First-principles data

wurtzite GaN, complex of a Li interstitial defect and Li at the Ga position, q = -1 by r2SCAN (remark: such values missed their lab check) → initial-state N 1s binding-energy shift from the perfect crystal (one atom 1.8 Å from the defect's centre) -1.15 eV, initial-state N 1s binding-energy shift from the perfect crystal (mean over 2 atoms 1.9 Å from the defect's centre) -1.13 eV, initial-state N 1s binding-energy shift from the perfect crystal (one atom 2.8 Å from the defect's centre) -1.60 eV, initial-state N 1s binding-energy shift from the perfect crystal (mean over 3 atoms 3.2 Å from the defect's centre) -0.22 eV
wurtzite AlN (space group P63mc, no. 186), complex of a missing Al atom and Y at the Al position, q = -3 by r2SCAN (remark: such values missed their lab check) → initial-state N 1s binding-energy shift from the perfect crystal (one atom 1.9 Å from the defect's centre, the lower in value of 2 sorts there) -2.84 eV, initial-state N 1s binding-energy shift from the perfect crystal (one atom 1.9 Å from the defect's centre, the higher in value of 2 sorts there) -1.97 eV, initial-state N 1s binding-energy shift from the perfect crystal (mean over 2 atoms 2.8 Å from the defect's centre) -1.81 eV, initial-state N 1s binding-energy shift from the perfect crystal (one atom 2.9 Å from the defect's centre) -2.78 eV, initial-state N 1s binding-energy shift from the perfect crystal (one atom 3.0 Å from the defect's centre) -2.77 eV, initial-state N 1s binding-energy shift from the perfect crystal (one atom 3.6 Å from the defect's centre) -1.77 eV
h-BN (space group P63/mmc), vacancy of B next to interstitial H, at the measured lattice, charge -2 by r2SCAN (remark: such values missed their lab check) → initial-state N 1s binding-energy shift from the perfect crystal (one atom 3.1 Å from the defect's centre) -1.88 eV, initial-state N 1s binding-energy shift from the perfect crystal (one atom 4.0 Å from the defect's centre) -2.05 eV, initial-state N 1s binding-energy shift from the perfect crystal (one atom 4.1 Å from the defect's centre) -2.06 eV
β-Si3N4, complex of O at the N position and Hf at the Si position, net charge -3, at the N lattice position having 3 Si atoms 1.73 to 1.74 Å away by r2SCAN (remark: such values missed their lab check) → initial-state N 1s binding-energy shift from the perfect crystal (mean over 2 atoms 3.7 Å from the defect's centre, the higher in value of 2 sorts there) -1.36 eV, initial-state N 1s binding-energy shift from the perfect crystal (one atom 4.8 Å from the defect's centre) -2.84 eV